When monoclinic tin(II) methylphosphonate in P2$_{1}$/c is calculated with r2SCAN and r2SCAN+rVV10, the ion-clamped dielectric constant is 3.04, the vibrational part of the static dielectric constant is 3.06, the real part of the refractive index is 1.74, the birefringence is 0.064, the reflectance in the transparent region below the gap is 0.073 and the α$_{el}$ is 10.7 Å³ per formula unit.
We ran r²SCAN on Sr7CaPt2O12 in R32 and found that its ion-clamped dielectric constant is 4.23, its vibrational part of the static dielectric constant is 9.03, its real part of the refractive index is 2.06, its birefringence is 0.066, its reflectance in the transparent region below the gap is 0.120 and its α$_{el}$ is 39.7 Å³ per formula unit.
When tetragonal Ba$_{2}$HfSe$_{4}$ in I4/mmm is calculated with HSE06, the ion-clamped dielectric constant is 6.81, the real part of the refractive index is 2.61, the birefringence is 0.148, the reflectance in the transparent region below the gap is 0.199 and the α$_{el}$ is 33.9 Å³ per formula unit.
We ran r²SCAN on Ca6PdO8 in Fm-3m and found that its ion-clamped dielectric constant is 3.83, its vibrational part of the static dielectric constant is 7.20, its real part of the refractive index is 1.96, its birefringence is 0.000, its reflectance in the transparent region below the gap is 0.105 and its α$_{el}$ is 24.4 Å³ per formula unit.
We ran r²SCAN on orthorhombic HgZnS$_{2}$ in Pna2$_{1}$ and found that its ion-clamped dielectric constant is 6.82, its vibrational part of the static dielectric constant is 6.44, its real part of the refractive index is 2.61, its birefringence is 0.059, its reflectance in the transparent region below the gap is 0.199 and its α$_{el}$ is 14.2 Å³ per formula unit.
When langasite-type La$_{3}$Ga$_{5}$ZrO$_{14}$ is calculated with r²SCAN, the ion-clamped dielectric constant is 3.86, the real part of the refractive index is 1.97, the birefringence is 0.027, the reflectance in the transparent region below the gap is 0.106, the α$_{el}$ is 36.0 Å³ per formula unit and the highest infrared-active longitudinal optical mode frequency is 747 cm^-1.
When BaLaAuSe3 in Cmcm is calculated with r2SCAN and r2SCAN+rVV10, the ion-clamped dielectric constant is 7.15, the vibrational part of the static dielectric constant is 9.21, the real part of the refractive index is 2.67, the birefringence is 0.181, the reflectance in the transparent region below the gap is 0.208 and the α$_{el}$ is 27.1 Å³ per formula unit.
We ran r²SCAN on tetragonal lithium nitridotungstate in P4$_{2}$/nmc and found that its ion-clamped dielectric constant is 4.46, its vibrational part of the static dielectric constant is 4.69, its real part of the refractive index is 2.11, its birefringence is 0.145, its reflectance in the transparent region below the gap is 0.128 and its α$_{el}$ is 13.8 Å³ per formula unit.
When tetragonal V$_{3}$O$_{6}$(AsO$_{4}$) in P$\bar{4}$m2 is calculated with r2SCAN and r2SCAN+rVV10 (remark: has imaginary modes), the ion-clamped dielectric constant is 4.92, the real part of the refractive index is 2.22, the birefringence is 0.572, the reflectance in the transparent region below the gap is 0.143, the α$_{el}$ is 23.3 Å³ per formula unit and the highest infrared-active longitudinal optical mode frequency is 1062 cm^-1.
We ran HSE06 on monoclinic Ga$_{2}$TiF$_{8}$ in C2/m and found that its ion-clamped dielectric constant is 2.76, its real part of the refractive index is 1.66, its birefringence is 0.143, its reflectance in the transparent region below the gap is 0.062 and its α$_{el}$ is 12.9 Å³ per formula unit.
When K2TiSi3O9 in P63/m is calculated with HSE06, the ion-clamped dielectric constant is 2.86, the real part of the refractive index is 1.69, the birefringence is 0.067, the reflectance in the transparent region below the gap is 0.066 and the α$_{el}$ is 18.1 Å³ per formula unit.
When tetragonal germanium(IV) sulfide in P4$_{2}$/nmc is calculated with HSE06, the ion-clamped dielectric constant is 5.40, the real part of the refractive index is 2.32, the birefringence is 0.235, the reflectance in the transparent region below the gap is 0.159 and the α$_{el}$ is 9.44 Å³ per formula unit. Measurements on GeS2 (amorphous) find a refractive index of 2.2 (at 589 nm).
We ran r2SCAN and r2SCAN+rVV10 on tetragonal ZnInAlSe$_{4}$ in I$\bar{4}$ and found that its ion-clamped dielectric constant is 6.34, its vibrational part of the static dielectric constant is 2.96, its real part of the refractive index is 2.52, its birefringence is 0.010, its reflectance in the transparent region below the gap is 0.186 and its α$_{el}$ is 26.9 Å³ per formula unit.
When monoclinic Ca$_{2}$AlMoO$_{6}$ in P2$_{1}$/c is calculated with HSE06, the ion-clamped dielectric constant is 4.54, the real part of the refractive index is 2.13, the birefringence is 0.030, the reflectance in the transparent region below the gap is 0.131 and the α$_{el}$ is 14.1 Å³ per formula unit.
When triclinic PtSi$_{3}$As$_{2}$ in P1 is calculated with r²SCAN, the ion-clamped dielectric constant is 18.8, the vibrational part of the static dielectric constant is 1.87, the real part of the refractive index is 4.34, the birefringence is 0.294, the reflectance in the transparent region below the gap is 0.391 and the α$_{el}$ is 22.8 Å³ per formula unit.
We ran r²SCAN on Ba4Bi2O9 in P-1 and found that its ion-clamped dielectric constant is 4.64, its vibrational part of the static dielectric constant is 17.1, its real part of the refractive index is 2.15, its birefringence is 0.048, its reflectance in the transparent region below the gap is 0.134 and its α$_{el}$ is 34.4 Å³ per formula unit.
We ran HSE06 on tetragonal Ag$_{3}$CuS$_{2}$ in I4$_{1}$/a and found that its ion-clamped dielectric constant is 7.65, its real part of the refractive index is 2.77, its birefringence is 0.030, its reflectance in the transparent region below the gap is 0.220 and its α$_{el}$ is 19.0 Å³ per formula unit.
When monoclinic gallium niobate in C2/m is calculated with r²SCAN, the ion-clamped dielectric constant is 4.22, the vibrational part of the static dielectric constant is 10.9, the real part of the refractive index is 2.05, the birefringence is 0.122, the reflectance in the transparent region below the gap is 0.119 and the α$_{el}$ is 9.22 Å³ per formula unit.
We ran HSE06 on monoclinic BiSnBS$_{4}$ in P2$_{1}$ and found that its ion-clamped dielectric constant is 7.36, its real part of the refractive index is 2.71, its birefringence is 0.425, its reflectance in the transparent region below the gap is 0.213 and its α$_{el}$ is 26.4 Å³ per formula unit.
We ran r2SCAN and r2SCAN+rVV10 on 1T-hafnium diselenide and found that its ion-clamped dielectric constant is 9.49, its vibrational part of the static dielectric constant is 21.8, its real part of the refractive index is 3.08, its birefringence is 0.942, its reflectance in the transparent region below the gap is 0.260 and its α$_{el}$ is 13.3 Å³ per formula unit. Experimentally, it has an electronic permittivity of 8.05 (CdI2 type, in the basal plane, 298 K, infrared reflectance) and a refractive index of 2.84 (at 589 nm, only one index listed).
When trigonal CaHfTeO$_{6}$ in P$\bar{3}$1c is calculated with r²SCAN, the ion-clamped dielectric constant is 3.48, the vibrational part of the static dielectric constant is 7.60, the real part of the refractive index is 1.87, the birefringence is 0.226, the reflectance in the transparent region below the gap is 0.091 and the α$_{el}$ is 13.2 Å³ per formula unit.
We ran HSE06 on Li2SnS3 in C2/c and found that its ion-clamped dielectric constant is 5.90, its real part of the refractive index is 2.43, its birefringence is 0.180, its reflectance in the transparent region below the gap is 0.174 and its α$_{el}$ is 16.2 Å³ per formula unit.
We ran HSE06 on Ag3SbS4 in I-42m and found that its ion-clamped dielectric constant is 6.72, its real part of the refractive index is 2.59, its birefringence is 0.039, its reflectance in the transparent region below the gap is 0.196 and its α$_{el}$ is 30.4 Å³ per formula unit.
We ran HSE06 on monoclinic LiNd$_{2}$OsO$_{6}$ in P2$_{1}$/c and found that its ion-clamped dielectric constant is 4.65, its real part of the refractive index is 2.16, its birefringence is 0.061, its reflectance in the transparent region below the gap is 0.134 and its α$_{el}$ is 15.9 Å³ per formula unit.
We ran PBEsol+U on rhombohedral NiPtF$_{6}$ in R$\bar{3}$ and found that its ion-clamped dielectric constant is 3.24, its vibrational part of the static dielectric constant is 1.79, its real part of the refractive index is 1.80, its birefringence is 0.048, its reflectance in the transparent region below the gap is 0.082 and its α$_{el}$ is 9.89 Å³ per formula unit.
We ran HSE06 on monoclinic Cu$_{2}$NiO$_{4}$ in C2/c and found that its ion-clamped dielectric constant is 8.63, its real part of the refractive index is 2.94, its birefringence is 0.667, its reflectance in the transparent region below the gap is 0.242 and its α$_{el}$ is 11.6 Å³ per formula unit.
When CaAl2Si2-type BaCd$_{2}$As$_{2}$ is calculated with r2SCAN and r2SCAN+rVV10, the ion-clamped dielectric constant is 11.7, the vibrational part of the static dielectric constant is 8.50, the real part of the refractive index is 3.42, the birefringence is 0.245, the reflectance in the transparent region below the gap is 0.300 and the α$_{el}$ is 25.4 Å³ per formula unit.
We ran HSE06 on monoclinic LiAuI$_{4}$ in P2$_{1}$/c and found that its ion-clamped dielectric constant is 6.75, its real part of the refractive index is 2.60, its birefringence is 0.563, its reflectance in the transparent region below the gap is 0.197 and its α$_{el}$ is 31.3 Å³ per formula unit.
When orthorhombic RbGd$_{2}$CuS$_{4}$ in Cmcm is calculated with r2SCAN and PBEsol, the ion-clamped dielectric constant is 6.99, the vibrational part of the static dielectric constant is 7.74, the real part of the refractive index is 2.64, the birefringence is 0.325, the reflectance in the transparent region below the gap is 0.204 and the α$_{el}$ is 30.5 Å³ per formula unit.
We ran r²SCAN on rhombohedral Ba$_{6}$Y$_{2}$W$_{3}$O$_{18}$ in R$\bar{3}$m and found that its ion-clamped dielectric constant is 4.35, its vibrational part of the static dielectric constant is 27.4, its real part of the refractive index is 2.08, its birefringence is 0.050, its reflectance in the transparent region below the gap is 0.124 and its α$_{el}$ is 54.2 Å³ per formula unit.
When orthorhombic perovskite strontium plumbate is calculated with r²SCAN, the ion-clamped dielectric constant is 5.72, the vibrational part of the static dielectric constant is 15.6, the real part of the refractive index is 2.39, the birefringence is 0.031, the reflectance in the transparent region below the gap is 0.168 and the α$_{el}$ is 10.8 Å³ per formula unit.
When cubic TiMnIrGe in F$\bar{4}$3m is calculated with r²SCAN, the ion-clamped dielectric constant is 26.1, the vibrational part of the static dielectric constant is 25.2, the real part of the refractive index is 5.11, the birefringence is 0.000, the reflectance in the transparent region below the gap is 0.453 and the α$_{el}$ is 11.3 Å³ per formula unit.